Calculated properties

[PBEsol] Nd1 Pt2 in Fd-3m, No. 227, Y atom occupying a Nd lattice site, 1 of 8 replaced: substitution energy = -0.2 eV
[PBEsol] In7Sn3 in P63mc, Pb substituting for In (6-fold site), 1 in 28: substitution energy = 0.1 eV
[LDA] Bi6 Mo1 O12 in R-3, No. 148, P atom occupying an O lattice site (next to 2 Bi), 1 of 24 replaced (remark: doubtful: it includes the strain energy of another functional's geometry): substitution energy = 6.5 eV
[PET-OMAD-S+D3(BJ) (machine-learned potential)] As2 Sr4 Te1 in I41/amd, No. 141, Sn atom occupying an As lattice site, 1 of 8 replaced: substitution energy = 2.4 eV
[SevenNet-0 (machine-learned potential)] Al3 B2 In1 P6 in P3m1, No. 156, Si atom occupying an Al lattice site (site 1 of 3), 1 of 9 replaced: substitution energy = 0.6 eV
[MACE-MPA-0 (machine-learned potential)] CrIr3 in Pm-3m, Nb substituting for Ir, 1 in 24: substitution energy = 0.1 eV
[PET-MAD-S 1.6 (machine-learned potential)] Bi1 Na2 O6 Ta1 in R3, No. 146, Cd atom occupying a Na lattice site (site 2 of 2), 1 of 8 replaced: substitution energy = 0.9 eV
[rVV10] molybdic anhydride-II, Y atom occupying a Mo lattice site, 1 of 8 replaced: substitution energy = 2.1 eV
[HSE06] pyrochlore La2Ir2O7, N atom occupying an O lattice site (next to 4 La), 1 of 28 replaced: substitution energy = 5.3 eV
[r²SCAN+rVV10] Ni1 Ti3 in Pm-3n, No. 223, Co atom occupying a Ni lattice site, 1 of 8 replaced: substitution energy = 0.5 eV
[HSE06] Ru1 Se4 W2 in P-1, No. 2, P atom occupying a Se lattice site (site 3 of 4), 1 of 16 replaced (remark: doubtful: it includes the strain energy of another functional's geometry): substitution energy = 1.8 eV
[PBEsol] Ca3 O1 Si1 in Imma, No. 74, K atom occupying a Ca lattice site (11-fold site), 1 of 18 replaced: substitution energy = 2.0 eV